{"formula": "AlGeTe3", "sg": "Cmc21", "case": "sheet, 1 layer", "xc": "r2SCAN+rVV10", "mean distance to the closest neighbouring atom [Å]": 2.655, "vertical distance between the top and bottom atoms [Å]": 8.065, "lattice parameter a [Å]": 3.983, "b-axis length [Å]": 6.946}
{"formula": "MgGeF4", "sg": "P1", "case": "freestanding sheet, 2 layers", "xc": "rVV10", "mean distance to the closest neighbouring atom [Å]": 1.930, "vertical distance between the top and bottom atoms [Å]": 11.07, "average interlayer distance d [Å]": 6.243}
{"formula": "Cs2PtF6", "sg": "P-3m1", "case": "(11-20) surface, 9.3 Å film", "xc": "HSE06 hybrid DFT", "mean distance to the closest neighbouring atom [Å]": 2.172, "distance between the top and bottom atomic planes of the slab [Å]": 8.877, "minimum distance between any two atoms [Å]": 1.919}
{"formula": "BaHfAs2", "sg": "R-3m", "case": "(11-20) surface, 6.0 Å film", "xc": "r2SCAN meta-GGA", "mean distance to the closest neighbouring atom [Å]": 2.788, "distance between the top and bottom atomic planes of the slab [Å]": 4.820, "minimum distance between any two atoms [Å]": 2.593}